Computed values

Zn5STe4 [Imm2], (100) surface, 6.3 Å film; vdW-DF2; electron affinity (EA) 4.04 eV
Cd5S3Se2 [Imm2], (010) facet, 10.5 Å film; r2SCAN+D4; electron affinity (EA) 4.24 eV
MgAs2, (001) thin film, about 8 Å thick, with Sb for the outermost As; r2SCAN; electron affinity (EA) 3.29 eV
Mn2GeSe4 [I-42m], (101) facet, 15.2 Å film; MGGAC (remark: not the ground state); electron affinity (EA) 4.82 eV
NaFeF3 [Pnma], (100) surface, 8.5 Å film; HISS (remark: doubtful: this k-mesh is coarse for a metal); electron affinity (EA) 1.87 eV
ScOI [C2/m], two-dimensional structure, 1 layer; r2SCAN+D3(BJ); electron affinity (EA) 3.68 eV
CaBi2O6 [P-31m], (11-20) facet, 5.5 Å film; LDA; electron affinity (EA) 6.56 eV
Cs2BaCd2Te4 [C2/m], (010) facet, 9.4 Å film; PBEsol+D3(BJ); electron affinity (EA) 2.39 eV
perovskite BiInO3 [Pna21], (010) facet, 5.6 Å film; PBEsol; electron affinity (EA) 2.64 eV
CsZnBr3 [C2/m], (110) facet, 7.7 Å film; r2SCAN; electron affinity (EA) 1.97 eV
CuAlF6 [R-3], (11-20) facet, 9.7 Å film; PBEsol; electron affinity (EA) 9.59 eV
ZrBrCl, sheet; LDA (remark: doubtful); electron affinity (EA) 3.24 eV
HfZr3S8 [R-3m], two-dimensional structure, 3 layers; r2SCAN+D3(BJ); electron affinity (EA) 5.42 eV
ZnTeMoO6 [P21212], two-dimensional structure, 1 layer; sX-LDA; electron affinity (EA) 4.98 eV
12H-CdI2 [P-3m1], two-dimensional structure, 1 layer; r2SCAN+D4; electron affinity (EA) 3.74 eV
MgCdO2 [Pmmn], (010) facet, 9.0 Å film; HSE06; electron affinity (EA) 2.98 eV